{"compound": "hydroxylated α-cristobalite SiO2(101) (single silanols, 4.9 OH/nm²)", "system": "Si atom (bonded to 2 F, and to O of the surface) of intact adsorbed SiF2, adsorbed at a surface density of 0.61 × 10¹⁴ per cm²", "method": "PBEsol ΔSCF on r2SCAN+rVV10 geometries", "remark": "not checked against measurements; at best metastable, as a reacted form is lower", "core-level Si 2p3/2 binding-energy shift (relative to Si bonded to 2 F in gaseous SiF2) [eV]": -1.80}